{"formula": "Co2Ga3", "sg": "P-3m1", "xc": "HISS", "min. optical phonon freq. at Γ (imag. as negative) [1/cm]": 151.1}
{"formula": "LaLuV2O8", "sg": "I-4m2", "case": "+1% biaxial strain in the (001) plane, other dimensions held", "xc": "DFT-PBEsol", "min. optical phonon freq. at Γ (imag. as negative) [1/cm]": 92.05, "mean electronic dielectric constant ε∞": 4.329, "orientationally averaged refractive index in the long-wavelength limit": 2.081, "double refraction (ne − no)": 0.218}
{"formula": "BaZn2GaGe", "sg": "I-4m2", "xc": "PET-MAD-S 1.6 (machine-learned potential)", "min. optical phonon freq. at Γ (imag. as negative) [1/cm]": 31.88}
{"formula": "Ta2Mo3Ni", "sg": "R-3m", "xc": "DFT-PBEsol", "min. optical phonon freq. at Γ (imag. as negative) [1/cm]": 88.87, "ρab (phonon-limited, 300 K) [μΩ cm]": 67.27, "c-axis ρe-ph at 300 K [μΩ cm]": 80.90, "electron-phonon coupling constant λ": 0.956, "conduction-electron mean free path at 300 K [nm]": 1.508}